Simulation summary

* the reaction H2* → 2 H* on Al/Sc-terminated Al3Sc(111): RPBE//rev-vdW-DF2 (remark: DFT didn't follow the whole path) forward barrier E_a,fwd, referenced to the adsorbed reactant 0.52 eV, E_TS relative to the gas-phase reactant 0.43 eV
* Al:Hf0.5Zr0.5O2 in the antipolar Pbca phase, 12.5 cation% Al, with compensating V_O on 3.12% of O sites, cell and ions relaxed to zero stress, single Hf14Zr14Al4O62 SQS cell: r²SCAN+rVV10 O effective coordination number 3.3, mean interatomic distance from O to its bonded neighbors 2.097 Å
* β-ZrF4(-111), reaction Zr* + 4 F* + 4 HCl(g) → Zr vacancy + ZrCl4(g) + 4 HF(g) at a top Zr atom (originally bonded to 6 F), 1.80 nm² cell: RPBE//r²SCAN+rVV10 (remark: r2SCAN+rVV10 missed its lab check on which materials etch) overall reaction energy per atom removed 1.49 eV
* amorphous InGaZnO_x (In/Ga/Zn molar ratio 2/1/1), O atom (bonded to 1 In and 2 Ga; 3.15 Å from the defect) at an O vacancy holding one H (charge -1; as H on metal; the missing O was bonded to 3 In and 1 Zn; nearest metals Ga at 1.6 Å, In at 1.7 Å, In at 2.4 Å, Zn at 3.0 Å and In at 3.6 Å): r²SCAN (remark: such values missed their lab check; a learned potential made the glass; metals trap two of the electrons, and in HSE06 such forms are almost never as stable as charge +1; the sign means little, as η is near 1) ¹⁷O NMR quadrupolar coupling parameter C_Q -4.77 MHz, electric field gradient asymmetry parameter 0.96
* all-amorphous HfO2-on-InGaZnO4 stack, O atom (bonded to 2 Ga at 1.84 to 1.88 Å and 1 In at 2.07 Å; 4.5 Å from the defect's centre; 4.3 Å into the amorphous InGaZnO4 from the interface) at an O vacancy (charge +2; 6.5 Å into the amorphous InGaZnO4 from the interface) in a stack: PBEsol ΔSCF on HSE06 geometries (remark: atoms' shifts narrowly missed their lab check; one small model of the interface) core-level shift (CLS) of O 1s from its mean binding energy inside the pristine (defect-free) amorphous InGaZnO4 0.45 eV, O 1s initial-state shift with respect to the average binding energy in the interior of the amorphous InGaZnO4 without the defect 0.15 eV, core-hole screening part of the oxygen 1s XPS peak shift from the mean position inside the defect-free amorphous InGaZnO4 layer 0.30 eV
* am-InGaZnO4, O vacancy (charge +1; the missing O was bonded to 1 In and 3 Zn; nearest metals Zn at 1.9 Å, Zn at 2.0 Å, In at 2.2 Å, Zn at 2.4 Å and Ga at 3.4 Å): r²SCAN (remark: not checked against measurements; a learned potential made the glass; it may ionize in a larger cell; this form is never the stable one in HSE06) standard deviation of the full EPR spectrum due to In, Ga and H hyperfine splittings 476.1 mT, RMS field spread σ_B of the whole In, Ga and H EPR hyperfine pattern about its center of gravity (largest single-nucleus contribution excluded) 35.2 mT, spin delocalization (participation ratio, fraction of the ~170-atom cell) 0.052
* bixbyite scandium oxide, vacancy-mediated carbon diffusion on the oxygen sublattice, path: the lowest for long-range travel, charge 0: PBEsol (remark: a rival form or path lies close; not checked against measurements) activation volume for migration (positive when the barrier increases with pressure) 11.6 Å³, lowest slope of migration energy vs. tensile biaxial strain in the (001) plane among hop orientations -248 meV/%, highest slope of migration energy vs. tensile biaxial strain in the (001) plane among hop orientations -81 meV/%, minimum strain derivative of the migration barrier over orientations, uniaxial stress along [110] (tensile strain positive) -140 meV/%, (∂E_m/∂ε)_max over orientations, uniaxial stress along [110], tension positive -10 meV/%
* CHCO adsorbed on the Rh (211) facet: rev-vdW-DF2 net QTAIM charge on the adsorbate -0.61 e, work-function difference between the surface with and without the adsorbate, one adsorbate per 1.07 nm² -0.03 eV, harmonic ν_max of the adsorbate 2956 cm-1
* NH2/Si(100)-p(2×2), clean surface with buckled dimers, undissociated, 0.85 molecules/nm²: r²SCAN+rVV10 min. d(N–Si), adsorbate N to surface Si 1.72 Å, largest change in N-H bond length on adsorption -0.017 Å
* reaction W((CH3)3CN)(N(CH3)2)2* → W((CH3)3CN)(N(CH3)2)* + N(CH3)2* on Si-terminated tetragonal WSi2(112): rev-vdW-DF2 (remark: the barrier may be too low, as DFT didn't follow the whole path) tungsten-nitrogen distance in the activated complex (bond being broken) 2.93 Å, absolute value of the transition-state imaginary frequency, frozen slab 24 cm-1, q_Bader(ads) at the TS -0.88 e, zero-point energy correction to the forward activation energy -0.04 eV
* gaseous Nb(NMe2)4, name: tetrakis(dimethylamido)niobium: ωB97X-D3(BJ) stockholder (Hirshfeld) charge on Nb 0.73 e, net Hirshfeld charge of each dimethylamido group -0.18 e, Hirshfeld spin density on Nb 0.83, Hirshfeld spin population summed over the atoms of each NMe2 ligand 0.04
* rutile SnO2 in P42/mnm, F on O's site next to a vacancy of Sn, charge -2, spin 1/2, about C1 symmetry: PBEsol on HSE06 geometries net spin magnetization summed over all F sites 0.00 electrons, net spin magnetization summed over all O sites 1.02 electrons, net spin magnetization summed over all Sn sites -0.02 electrons
* tetragonal (P42/nmc) ZrO2 with Si on 6.25% of the cation sites and Ti on 6.25% of the cation sites, stress-free, one quasi-random Zr28Si2Ti2O64 cell: r²SCAN+rVV10 (remark: the tetragonal cell is distorted, and is tetragonal only on average) mass density 5.817 g cm⁻³
* 2H-MoS2 in P63/mmc, B on Mo's site: HSE06 (remark: not checked against measurements) transition level ε(-/0) measured from the VBM 0.30 eV, transition level ε(-/0) measured down from the CBM 1.15 eV, transition level ε(2-/-) measured from the VBM 1.06 eV, transition level ε(2-/-) measured down from the CBM 0.39 eV
* amorphous InGaZnO_x (In/Ga/Zn molar ratio 1/1/2), Zn atom (bonded to 4 O; 3.58 Å from the defect) at an O vacancy (charge +2; the missing O was bonded to 1 In and 3 Zn; nearest metals Zn at 2.0 Å, Zn at 2.0 Å, Zn at 2.3 Å, In at 2.4 Å and In at 3.3 Å): r²SCAN (remark: such values missed their lab check; a learned potential made the glass; includes a lasting rearrangement of the glass) C_Q (e²qQ/h) of ⁶⁷Zn -31.6 MHz, electric field gradient asymmetry parameter 0.43
* (100) 180° domain wall in orthorhombic Pca21 HfO2, under -1% biaxial strain in the plane perpendicular to the polar axis, tetragonal pattern retained, polar layers displaced by ½ unit cell: LDA on r²SCAN+rVV10 geometries (remark: not checked against measurements) E_DW 563.5 mJ/m², E_b for whole-wall migration by one step, oxygen staying within its cation tetrahedron 19.4 mJ/m²
* AuGa2 in Fm-3m, #225: PBEsol (remark: not checked against measurements) areal ballistic conductance for transport normal to the (001) plane 0.709 ×10¹⁵ S/m², areal ballistic conductance for transport normal to the (110) plane 0.728 ×10¹⁵ S/m², areal ballistic conductance for transport normal to the (111) plane 0.754 ×10¹⁵ S/m², average Sharvin conductance per unit area over all plane orientations 0.732 ×10¹⁵ S/m²
* gaseous CuI2, name: copper diiodide: ωB97M-V//ωB97X-D3(BJ) (remark: not checked against measurements; the double hybrid and the other functionals disagree; includes a large, rough spin-orbit shift; a ground state's spin is unsure) adiabatic ionization energy 8.66 eV
* gas-phase dissociative ionization e⁻ + GaMe2(NMe2) → GaMe2 + NMe2⁺ + 2 e⁻: CCSD(T)//ωB97X-D3(BJ) (remark: not checked against measurements; a ground state's spin is unsure; the ion is taken intact, though it has a lower isomer) thermochemical onset at 0 K 12.51 eV
* clean Co(0001) single-crystal surface, ordered monolayer of the sulfonic acid C18H38O3S (R-SO3H → RSO3* + ½ H2, R = octadecyl), molecular coverage 3.81 nm⁻², 1 per periodic cell: r²SCAN+rVV10 on rev-vdW-DF2 geometries (remark: this kind of calculation missed its lab check; such changes were mostly too negative) work function shift relative to the uncoated surface -0.58 eV
* electron-impact dissociative attachment of CuF(OH) gas forming Cu(OH) and F⁻: B2GP-PLYP-D3(BJ)//ωB97X-D3(BJ) (remark: not checked against measurements; the double hybrid and the other functionals disagree) thermochemical onset at 0 K -0.15 eV
* GaP in P63mc, I2 stacking fault on (0001), repeated every 51 Å: HSE06 on r²SCAN geometries theoretical band gap of the perfect crystal 2.179 eV
* reaction H2O* + Cl* → HCl* + OH* on the W(110) surface: r²SCAN+rVV10//rev-vdW-DF2 (remark: not checked against measurements) energy of reaction with all species adsorbed separately 1.11 eV
* reaction CH2CHCH2* + O* → CH2CCH2* + OH* on the Mo(111) surface: r²SCAN+rVV10//rev-vdW-DF2 (remark: not checked against measurements) energy of reaction with all species adsorbed separately 0.52 eV
* hydroxylated α-Al2O3(0001), with 15.3 bridging OH per nm², gain peak (mostly the O-H stretch of hydrogen-bonded OH bonded to two Al; the higher in wavenumber of 2 such) in the infrared difference spectrum (after less before, reacting groups only, field normal to the surface, 20 cm-1 line width) of the step O-H* + O-MoF5* → (O)2MoF4* + HF (earlier: MoF6 binds at O-H and loses F as HF), 1.4 nm² cell: r²SCAN+rVV10 (remark: such values missed their lab check in r2SCAN+rVV10; the product may have lower forms) harmonic normal-mode frequency 3662 cm-1
* electron-attachment-induced fragmentation of vapor-phase MoF4 into MoF3⁻ and neutral F: PBE0-D3(BJ)//ωB97X-D3(BJ) (remark: not checked against measurements; a ground state's spin is unsure) thermochemical onset at 0 K 3.24 eV
* RhGe4 in P3121, #152: r²SCAN unit-cell edge length a 6.213 Å, c 7.832 Å [measured: a = 6.19, c = 7.802 Å (hexagonal, synthesised at 2.5 GPa)]
* Sr-substituted polar orthorhombic Hf0.5Zr0.5O2 with Sr on 9.38% of cation sites and 4.69% of the O sites vacant to compensate it, cell and ions relaxed to zero stress, single Zr15Hf14Sr3O61 SQS cell: r²SCAN mean static k value at fixed strain 25.1, static dielectric constant along the long a axis at fixed strain 21.9, strain-clamped static dielectric constant ε_bb 25.4, low-frequency dielectric constant along [001], the polar axis, at constant strain 28.0
* an isolated pair of neutral Si and V atoms, lowest electronic state found, head-on collision, by centre-of-mass energy: scalar-relativistic CCSD(T) (remark: not checked against measurements) apsis of the collision at 1000 eV 0.4399 Å, apsis of the collision at 3000 eV 0.288 Å
* gaseous SiH2(OMe), name: dihydrido(methoxo)silicon: ωB97X-D3(BJ) stockholder (Hirshfeld) charge on Si 0.28 e, min. Hirshfeld charge, single terminal H on central Si -0.08 e, maximum partial charge (Hirshfeld) of any monatomic H ligand on the central Si -0.07 e, sum of Hirshfeld atomic charges over the OCH3 ligand -0.14 e, Hirshfeld spin density on Si 0.76, minimum Hirshfeld spin population on a terminal H atom bonded to the central Si 0.06
* 2H-WSe2 in P63/mmc, Ag on W's site, with the pure elements as reservoirs: HSE06 (remark: a lower state may be missing; a hybrid suits this metal reservoir poorly; not checked against measurements) formation energy with the Fermi level at midgap 5.71 eV, most stable charge state with the Fermi level at midgap -1 e, formation energy in the 0 charge state with the Fermi level at the valence band maximum 5.84 eV, formation energy in the -1 charge state with the Fermi level at the valence band maximum 6.46 eV
* 4H-silicon carbide, fluorine–vacancy defect pair (F_C–V_Si), 4H polytype, charge +1, spin 1, on the hexagonal site of Si and the quasi-cubic site of C, about Cs symmetry, nucleus: C with 3 Si at 1.83 Å, with the most spin, mean of 3 alike: HSE06 ¹³C hyperfine A-tensor eigenvalue closest to zero 44.9 MHz, A(¹³C) principal value (second largest in magnitude) 45.6 MHz, A(¹³C) principal value (largest in magnitude) 115 MHz, core polarisation term of the ¹³C isotropic HFCC -26.2 MHz